Al$_{2}$GaInP$_{4}$ in P222, orthorhombic by HSE06 → theoretical band gap E$_{g}$ 0.0 eV
SnGe5SeTe5 in Pm by HSE06 → theoretical band gap E$_{g}$ 0.7 eV
AgCu2MnSe4 in Ama2 by PBEsol → theoretical band gap E$_{g}$ 0.0 eV
Ca2CdO3 in P-3m1 by v2-sregTM → theoretical band gap E$_{g}$ 2.6 eV
KRbLa2O4 in P-6m2 by HSE06 → theoretical band gap E$_{g}$ 5.1 eV
C$_{34}$H$_{16}$ in P2$_{1}$/c, monoclinic, (001) plane strained biaxially by -0.75% by RS-DDH → theoretical band gap E$_{g}$ 2.7 eV
orthorhombic BaSi$_{2}$, under 4 GPa by sX-LDA → theoretical band gap E$_{g}$ 0.8 eV; vs experiment: BaSi2 (Pnma) at ambient pressure: band gap = 1.3 eV
Cl$_{6}$CsNb in R$\bar{3}$m, rhombohedral by HSE06 → theoretical band gap E$_{g}$ 3.3 eV
C$_{5}$MoVZr$_{3}$ in Cm, monoclinic by HSE06 → theoretical band gap E$_{g}$ 0.0 eV
Ruddlesden-Popper Ba$_{2}$O$_{4}$Zr, under +1.5% shear between [001] and [100] by r²SCAN → theoretical band gap E$_{g}$ 3.6 eV
Cd$_{5}$Hg$_{2}$Te$_{7}$ in R3m, rhombohedral by LDA → theoretical band gap E$_{g}$ 0.0 eV
Br$_{5}$HfIK$_{2}$ in I4mm, tetragonal, in the unit cell of Tl$_{2}$HfBr$_{5}$I by HSE06 → theoretical band gap E$_{g}$ 3.7 eV
GeS$_{2}$ in P4$_{1}$2$_{1}$2, tetragonal by evGW@r2SCAN → theoretical band gap E$_{g}$ 3.8 eV; vs experiment: GeS2 (phase not stated): band gap = 3.4 eV
MgY2Se4 in I-4, on the lattice of MgIn2Se4 by r²SCAN → theoretical band gap E$_{g}$ 2.6 eV
C$_{5}$H$_{11}$NO$_{2}$ in P2$_{1}$/c, monoclinic by HSE06+D3(BJ) → theoretical band gap E$_{g}$ 7.3 eV
Ga$_{4}$SSe$_{3}$ in P6$_{3}$mc, hexagonal, under 4.5 GPa by AK13 → theoretical band gap E$_{g}$ 2.0 eV